Sc3RhC4 (C2/m) by DFT (r2SCAN) => wavelength (dip in reflectance) 670 nm, reflectance (dip in reflectance) 42 %
Cu2S3Si (Imm2, orthorhombic) by DFT (r2SCAN) => electrons per atom (filled shells, Cu 3d) 9.8, band centre from the valence band top (filled shells, Cu 3d) -2.25 eV, electrons per atom (filled shells, Si 3p) 2.2, electrons per atom (filled shells, S 3p) 4.8, band centre from the valence band top (filled shells, S 3p) -4.90 eV
Al2AuTa (P4/mmm, tetragonal) by DFT (r2SCAN) => electrons per atom (filled shells, Ta 5d) 4.5, band centre from the Fermi level (filled shells, Ta 5d) -2.55 eV, electrons per atom (filled shells, Au 5d) 9.5, band centre from the Fermi level (filled shells, Au 5d) -5.93 eV, electrons per atom (filled shells, Al 3p) 2.2, band centre from the Fermi level (filled shells, Al 3p) -4.38 eV
As3Co4In (Imm2, orthorhombic) by DFT (r2SCAN) => band centre from the Fermi level (filled shells, As 4s) -12.04 eV, electrons per atom (filled shells, As 4p) 3.6, band centre from the Fermi level (filled shells, As 4p) -4.59 eV